Simulation summary

At the DD-PBE0 on HSE06 geometries level, interstitial Ta in diamond cubic Si (Fd-3m) (charge +1, spin 1, about C3v symmetry, nucleus: Si with 4 Si at 2.35 to 2.36 Å, 4.52 Å from the atom with the most spin, mean of 3 alike) (remark: the ground state is unsure; sensitive to the k-mesh) shows a spin density integrated over the atom's Voronoi cell of 0.006 electrons.
At the HSE06 hybrid DFT level, an interstitial platinum atom in beta-silicon nitride (charge +1, spin 1/2, about Ci symmetry, nucleus: Si with 4 N at 1.71 to 1.77 Å, 2.84 Å from the atom with the most spin, mean of 2 alike) shows a spin density integrated over the atom's Voronoi cell of -0.002 electrons and an integrated p spin density inside the atomic PAW sphere of -0.001 electrons.